First-principles data

PbK6GeSe6 (space group Cm, No. 8) was studied in HSE06 (remark: doubtful: it includes the strain energy of another functional's geometry), where its mixing enthalpy with respect to C2/m K3GeSe3 and C2/m K3PbSe3 equals -2.413 meV/atom.